Computed values

At the r2SCAN on HSE06 geometries level, P on Si's site next to interstitial H in 4H-SiC [P63mc] (4H polytype, charge +1, spin 1/2, on the hexagonal site of Si, about C3v symmetry, nucleus: C with 1 H at 1.09 Å and 3 Si at 1.86 Å, 2.84 Å from the atom with the most spin) (remark: this charge is never the stable one; in a test radical the isotropic part was over 25% off the all-electron value) shows an A_iso(¹³C) of 27.1 MHz and a dipolar ¹³C hyperfine coupling constant T (A∥ = a_iso + 2T) of 6.77 MHz.
At the PBEsol on HSE06 geometries level, Cl on C's site in C [Fd-3m] (charge +2, spin 1/2, about C3v symmetry, nucleus: C with 4 C at 1.52 to 1.54 Å, 3.67 Å from the atom with the most spin, mean of 3 alike) shows an A_iso(¹³C) of 10.1 MHz, a dipolar ¹³C hyperfine coupling constant T (A∥ = a_iso + 2T) of 1.25 MHz and a ∫(ρ↑ − ρ↓) dV over the atom's Voronoi cell of 0.009 electrons.
At the r2SCAN on HSE06 geometries level, Pt on Si's site next to interstitial C in diamond cubic Si [Fd-3m] (charge -1, spin 1/2, about Cs symmetry, nucleus: C with 3 Si at 1.81 to 1.87 Å, part of the defect and with the most spin) (remark: in a test radical the isotropic part was over 25% off the all-electron value) shows an A_iso(¹³C) of 106 MHz and a dipolar ¹³C hyperfine coupling constant T (A∥ = a_iso + 2T) of 51.7 MHz.
According to DD-PBE0 on HSE06 geometries, the P_Si–C_O complex in quartz (silicon dioxide) [P3221, No. 154] (charge +1, spin 1, about C1 symmetry, nucleus: C with 1 P at 1.71 Å and 1 Si at 1.82 Å, part of the defect and with the most spin) has an A_iso(¹³C) of 128 MHz, a dipolar ¹³C hyperfine coupling constant T (A∥ = a_iso + 2T) of -37.9 MHz and a ∫(ρ↑ − ρ↓) dV over the atom's Voronoi cell of 1.706 electrons.
According to HSE06, a C_i center in β-silicon nitride (charge +1, spin 1/2, about C1 symmetry, nucleus: C with 2 N at 1.36 to 1.50 Å and 1 Si at 1.82 Å, part of the defect and with the most spin) has an A_iso(¹³C) of 99.6 MHz, a dipolar ¹³C hyperfine coupling constant T (A∥ = a_iso + 2T) of 71.4 MHz, a ∫(ρ↑ − ρ↓) dV over the atom's Voronoi cell of 0.671 electrons, a site-projected net spin of s character (PAW sphere) of 0.027 electrons and a site-projected net spin of p character (PAW sphere) of 0.377 electrons.
At the r2SCAN on HSE06 geometries level, a C_i center in zinc-blende gallium(III) arsenide [F-43m, No. 216] (charge +1, spin 1/2, about C2v symmetry, nucleus: C with 1 Ga at 1.90 Å and 2 As at 1.92 Å, part of the defect and with the most spin) (remark: in a test radical the isotropic part was over 25% off the all-electron value) shows an A_iso(¹³C) of 172 MHz and a dipolar ¹³C hyperfine coupling constant T (A∥ = a_iso + 2T) of 63.2 MHz.
At the PBEsol on HSE06 geometries level, the C_O–C_O complex in monoclinic hafnium dioxide (charge +1, spin 1/2, on the O site with 3 Hf at a mean 2.08 Å and the O site with 3 Hf at a mean 2.08 Å, about C1 symmetry, nucleus: C with 1 C at 1.30 Å and 3 Hf at 2.29 to 2.62 Å, part of the defect and with the most spin) shows an A_iso(¹³C) of 3.02 MHz, a dipolar ¹³C hyperfine coupling constant T (A∥ = a_iso + 2T) of 19.0 MHz and a ∫(ρ↑ − ρ↓) dV over the atom's Voronoi cell of 0.243 electrons.